AsNi6P3Sc (P-6) (in the ScRh6AsP3 lattice) was studied in DFT (LDA), where its density of states within about 0.4 eV of the Fermi level equals 0.706 states/eV per atom.

C2NbZr (R-3m) was studied in DFT (PBE), where its volume equals 12 Å³/atom.

CdSe2Zn (R3m) was studied in DFT (PBEsol), where its bulk modulus equals 57 GPa.

Within WC, CrO6Pb2Ti (P4/mmm) is found to have a volume of 12 Å³/atom.

FH2La (P6/mmm) (+2% [11-20] uniaxial strain, lateral dimensions fixed) was studied in MS2, where its energy relative to the unstrained cell equals 2.070 meV/atom and its uniaxial stress, positive in tension equals 2.088 GPa.

Au2S4SnZn (I-42m) was studied in PET-MAD-S 1.6 (machine-learned potential), where its volume equals 22 Å³/atom.

FePtNi2 (P4mm) was studied in DFT (PBE), where its formation energy equals -0.1 eV/atom.

Hf2PtS8Sn (P2/m) (uniaxial strain ε = -1.6% along [100]) was studied in PET-OMAD-S+D3(BJ) (machine-learned potential), where its volume equals 19 Å³/atom.